DFT results

According to r2SCAN, Sr2MgNi4Sn3 (P-4m2) has a bare plasma frequency ω_pl of 3.96 eV, a Fermi velocity v_F (rms) of 4.32 ×10⁵ m/s, a resistivity–mean free path product (ρλ) of 14.5 ×10⁻¹⁶ Ω m², a ħω_p,min of 3.25 eV, a plasma frequency along the direction where it is highest of 4.28 eV and a product of resistivity and electron mean free path along the most favourable axis of 12.0 ×10⁻¹⁶ Ω m².
According to r2SCAN, Zr₄Co₃Rh (Pm) has a second-order elastic constant C11 of 198 GPa, a second-order elastic constant C12 of 130 GPa, a second-order elastic constant C13 of 120 GPa, a second-order elastic constant C22 of 186 GPa, a second-order elastic constant C23 of 93.1 GPa and a second-order elastic constant C33 of 152 GPa.
According to r2SCAN, VCoNiZn (F4̄3m) has an average Bader charge of V of 1.06 e, an average Bader charge of Co of -0.44 e, an average Bader charge of Ni of -0.64 e and an average Bader charge of Zn of 0.02 e.
At the r2SCAN level, Lu₆Mn₂₃ (Fm3̄m) shows a mean atoms-in-molecules (AIM) basin volume for Lu of 18.3 Å3 and a mean atoms-in-molecules (AIM) basin volume for Mn of 16.7 Å3.
According to r2SCAN shifted to the HSE06 gap, Pb₃Cu₃(PO₄)₄ (C2/c) has a lowest photon energy with direct absorption coefficient α_dir ≥ 1 μm⁻¹ of 3.67 eV, a theoretical onset–gap separation (E_onset − E_gap) of 0.04 eV, a lowest photon energy with direct absorption coefficient α_dir ≥ 10 μm⁻¹ of 4.88 eV, a direct optical absorption coefficient α at λ = 589 nm of 0.00 per μm and a theoretical maximum power conversion efficiency of a 0.5 μm thick solar cell from direct absorption of 0.6 %.
At the r2SCAN level, Ru₂OF₅ (P3₁21) shows a B/G ratio of 1.41, a speed of sound (longitudinal) of 4.58 km s⁻¹, a sound velocity v_T (shear mode) of 2.76 km s⁻¹, a Debye velocity of 3.06 km s⁻¹, a θ_D of 397 K and a minimum lattice thermal conductivity κ_min of 1.1 W/(m K).
According to r2SCAN with spin–orbit coupling, SrSiTeO₆ (P3̄1c) has a r2SCAN E_g w/ SOC of 4.30 eV.
At the r2SCAN level, Fe₂TaIn (Fm3̄m) shows an electron occupation of the 3d subshell per iron atom of 6.8, a normalized first moment of the occupied Fe 3d projected density of states about E_F of -2.17 eV, an electron occupation of the 5d subshell per tantalum atom of 4.2, a normalized first moment of the occupied Ta 5d projected density of states about E_F of -2.23 eV, an electron occupation of the 5s subshell per indium atom of 1.1 and a normalized first moment of the occupied In 5s projected density of states about E_F of -7.00 eV.